| compound | space group | case | method | remark | result |
|---|---|---|---|---|---|
| NiCo8Ru2 | C2/m | - | PET-OMat-S (machine-learned potential) | - | shear modulus (Hill average) 95.29 GPa; Young's modulus (Hill average) 239.5 GPa; Poisson's ratio (Hill average) 0.257; longitudinal speed of sound in a polycrystal 5.490 km/s; transverse speed of sound in a polycrystal 3.140 km/s; elastic Debye temperature 461.0 K |
| Ga5InP2As4 | Pm | +2.4% (001) biaxial strain, out-of-plane dimension fixed | PBEsol | doubtful: the gap is so narrow that the bands may be inverted | hole mass (harmonic mean over directions) 0.280 m_e |
| CoRu3Sc2 | R-3m | - | WC | - | calculated band gap 0.00 eV |
| HgPb4Se5 | R-3m | - | PET-MAD-S 1.6 (machine-learned potential) | - | formation energy -0.57 eV per atom |